Computed values

At the r2SCAN+D3(BJ) level, Ti substituting for Sb in Ag5SbS4 (Cmc21) (1 in 4) shows a net spin magnetic moment per cell of 1 Bohr magnetons and a maximum local spin moment of 0.641 Bohr magnetons.